clean Si(100)-p(2×2) asymmetric-dimer surface after addition of 10.2 Cl/nm², one impact of a neutral 15 eV Ar atom, incident along the normal, aimed at a point 0.1 Å from the highest atom, which is Cl, on a line that passes 0.10 Å from Cl 1.0 Å above the top and 1.68 Å from Si at the top, slab at 0 K, depths below the host's highest atom, negative above it
functional: r2SCAN molecular dynamics
remark: one trajectory, not a mean
kinetic energy (KE) of the substrate atoms at a simulation time of 611.2 fs: 3.44 eV